With PBEsol on rescaled r2SCAN geometries (VASP), we obtain for Be substituting for Ga at an intrinsic stacking fault (ISF) on (111) in GaAs (gallium(III) arsenide) [No. 216] (net charge -1, measured from its energy in the bulk on whichever side of the polar fault is lower in energy) (remark: not checked against measurements; uncertain by about 0.005 eV from the potential step across the fault) a relative energy of the site with local hexagonal stacking 0.4 Å from the fault midplane on the cation-face side of 0.041 eV, a site energy at 2.9 Å from the fault center toward the anion face (hexagonal stacking) of 0.031 eV and an E_site at d = 3.7 Å from the fault center (cation-face side, cubic layer) of 0.014 eV. Calculations on interstitial hydrogen at an intrinsic stacking fault on the (111) plane of InP (indium(III) phosphide) [No. 216] (charge state +1, relative to its most stable bulk site on the lower-energy side of the polar fault) with r2SCAN (VASP) (remark: not checked against measurements; uncertain by about 0.005 eV from the potential step across the fault) yield a site energy E_site for a position adjacent to 1 P and offset 0.1 Å from the middle of the fault toward the anion-polar face of 0.022 eV, a site energy E_site for a position adjacent to 1 P and offset 1.1 Å from the middle of the fault toward the anion-polar face of 0.213 eV, a site energy E_site for a position adjacent to 1 P and offset 1.5 Å from the middle of the fault toward the anion-polar face of 0.017 eV, a defect site energy at a distance of 1.9 Å from the central plane of the fault in the cation-face direction (coordination: 1 P) of -0.043 eV, a defect site energy at a distance of 3.3 Å from the central plane of the fault in the cation-face direction (coordination: 1 P) of 0.015 eV and a site energy E_site for a position adjacent to 1 P and offset 3.5 Å from the middle of the fault toward the anion-polar face of 0.028 eV. With r2SCAN (VASP), we obtain for Ge-site Pb at the (111) ESF in Ge (germanium) [No. 227] (net charge 0, measured from its energy on the bulk site) (remark: not checked against measurements) a segregation energy in a cubic-stacked layer 1.2 Å from the fault centre of -0.003 eV, an E_seg (hexagonal stacking, 2.0 Å from the fault midplane) of -0.048 eV, an E_seg (hexagonal stacking, 4.5 Å from the fault midplane) of -0.048 eV, a segregation energy in a cubic-stacked layer 5.3 Å from the fault centre of -0.011 eV and a segregation energy in a cubic-stacked layer 8.6 Å from the fault centre of 0.002 eV. Calculations on Be substituting for In at an intrinsic stacking fault (ISF) on (111) in InAs (indium(III) arsenide) [No. 216] (net charge -1, measured from its energy in the bulk on whichever side of the polar fault is lower in energy) with PBEsol on rescaled r2SCAN geometries (VASP) (remark: not checked against measurements; uncertain by about 0.005 eV from the potential step across the fault) yield a relative energy of the site with local hexagonal stacking 0.4 Å from the fault midplane on the cation-face side of 0.049 eV, a site energy at 3.1 Å from the fault center toward the anion face (hexagonal stacking) of 0.038 eV and an E_site at d = 4.0 Å from the fault center (cation-face side, cubic layer) of 0.025 eV. With PBEsol on rescaled r2SCAN geometries (VASP), we obtain for the Pd interstitial at an extrinsic (111) SF in Si (silicon) [No. 227] (q = 0, with respect to the lowest-energy site in the bulk) (remark: not checked against measurements) an E_site at d = 2.1 Å from the fault center (next to 6 Si) of 0.026 eV. Calculations on C_Si at the (4,1) SF on (0001) in SiC (silicon carbide) [No. 186] (4H, Zhdanov notation read toward the Si face, charge state 0, relative to the same defect on the bulk cubic site) with PBEsol on rescaled r2SCAN geometries (VASP) (remark: not checked against measurements) yield an E_site at d = 0.3 Å from the fault center (cation-face side, cubic layer) of 0.022 eV, an E_site (cubic stacking, 2.2 Å from the fault midplane toward the anion face) of 0.018 eV and an E_site (cubic stacking, 4.7 Å from the fault midplane toward the anion face) of -0.012 eV. With r2SCAN (VASP), we obtain for Ge substituting for Au at an intrinsic stacking fault (ISF) on (111) in Au (gold) [No. 225] (ΔE = E(site) − E(bulk site)) (remark: not checked against measurements) an E_seg (hexagonal stacking, 1.2 Å from the fault midplane) of -0.050 eV, a segregation energy in a cubic-stacked layer 3.6 Å from the fault centre of -0.024 eV, a segregation energy in a cubic-stacked layer 6.0 Å from the fault centre of -0.008 eV and a segregation energy in a cubic-stacked layer 10.7 Å from the fault centre of 0.000 eV. Calculations on Pd on Ag's site at the intrinsic stacking fault on (111) in Ag [Fm-3m] (relative to its site in the bulk) with RPBE on rescaled r2SCAN geometries (VASP) (remark: not checked against measurements) yield an E_seg (hexagonal stacking, 1.2 Å from the fault midplane) of 0.016 eV, a segregation energy in a cubic-stacked layer 3.6 Å from the fault centre of 0.006 eV and a segregation energy in a cubic-stacked layer 5.9 Å from the fault centre of 0.000 eV. Calculations on In_Ga at the (110) APB in GaP (gallium(III) phosphide) [No. 216] (after in-plane sliding from the ideal configuration, defect charge 0, with respect to the same defect in the bulk) with PBEsol on rescaled r2SCAN geometries (VASP) (remark: not checked against measurements; the reference site may not be converged) yield a relative energy of the site adjacent to 3 P and 1 Ga atoms at a distance of 0.9 Å from the middle of the fault of 0.013 eV and an E_site at d = 2.9 Å from the fault center (next to 4 P) of -0.075 eV. Calculations on interstitial oxygen at an intrinsic stacking fault on the (111) plane of Al (aluminum) [No. 225] (with respect to its lowest-energy site in the bulk) with r2SCAN (VASP) (remark: not checked against measurements) yield an E_site at d = 0.7 Å from the fault center (next to 4 Al) of 0.157 eV, an E_site at d = 1.6 Å from the fault center (next to 4 Al) of 0.183 eV, an E_site at d = 2.9 Å from the fault center (next to 4 Al) of -0.001 eV and an E_site at d = 4.1 Å from the fault center (next to 4 Al) of 0.008 eV. Calculations on Ti on C's site at the intrinsic stacking fault on (111) in C [Fd-3m] (charge 0, relative to its site in the bulk) with HSE06 on r2SCAN geometries (VASP) (remark: not checked against measurements) yield an E_seg (hexagonal stacking, 0.3 Å from the fault midplane) of -0.667 eV and an E_seg (hexagonal stacking, 1.8 Å from the fault midplane) of -0.098 eV. With PBEsol on rescaled r2SCAN geometries (VASP), we obtain for Cu on Al's site at the antiphase boundary on (111) in Al3Sc [Pm-3m] (with a shift of 1/2[1-10], relative to its site in the bulk) (remark: not checked against measurements) a relative energy of the site adjacent to 8 Al and 4 Sc atoms at a distance of 1.1 Å from the middle of the fault of 0.265 eV and a relative energy of the site adjacent to 9 Al and 3 Sc atoms at a distance of 1.1 Å from the middle of the fault of 0.158 eV.